Calculated properties

According to LAK, In2ScAlN4 (space group I-4) (on the lattice of In2GaAlN4) (remark: doubtful) has a harmonic average of the effective mass of holes over crystal directions of 1.893 m₀.

According to LDA, MgCd4ZnTe6 (space group Cm) (+0.5% biaxial strain in the (001) plane) has a harmonic average of the effective mass of holes over crystal directions of 0.172 m₀.

According to GGA-PBEsol, HfZrSn2S8 (space group C2/m) (-0.5% uniaxial strain along [010]) (remark: doubtful: the gap is so narrow that the bands may be inverted) has a harmonic average of the effective mass of holes over crystal directions of 0.621 m₀.

According to rev-vdW-DF2, YAl5N6 (space group C2/m) has a harmonic average of the effective mass of holes over crystal directions of 0.503 m₀.

According to PBE+U, Ba2ZrTiO6 (space group P4/mmm) (at 4 GPa) (remark: doubtful) has a harmonic average of the effective mass of holes over crystal directions of 1.236 m₀.

At the GGA-PBEsol level, Ba2TiOF6 (space group Cc) (+1.5% uniaxial strain along [010]) (remark: doubtful) shows a harmonic average of the effective mass of holes over crystal directions of 1.476 m₀.

At the GGA-PBE level, ScIn3O6 (space group Cm) shows a harmonic average of the effective mass of holes over crystal directions of 2.323 m₀.

According to LDA, ScVAs2Br2 (space group Pm) (remark: doubtful) has a harmonic average of the effective mass of holes over crystal directions of 1.920 m₀.

According to GGA-PBEsol, GaAl2N3 (space group Cmc21) (+3% shear strain between [010] and [100]) has a harmonic average of the effective mass of holes over crystal directions of 0.661 m₀, a strain-induced change in total energy of 3.561 meV/atom and a tangential stress of 3.511 GPa.

According to LDA, AgCu3O2 (space group Cmce) (-1% biaxial strain in the (001) plane) has a harmonic average of the effective mass of holes over crystal directions of 0.313 m₀ and a strain-induced change in total energy of 0.509 meV/atom.

Measurements on unstrained AlSb (F-43m) find a hole mass of 0.4 m_e. According to PBE+D3(BJ), aluminum antimonide (AlSb) (space group F-43m) (-1% uniaxial strain along [111]) has a harmonic average of the effective mass of holes over crystal directions of 0.183 m₀.

At the r²SCAN level, ZnTe2O5 (space group Pbcn) shows a harmonic average of the effective mass of holes over crystal directions of 0.648 m₀, a Hill-averaged shear modulus G_H of 32.06 GPa, an E_VRH of 83.57 GPa, a VRH Poisson's ratio of 0.303 and an aggregate compressional wave velocity V_P of 4.473 km s⁻¹.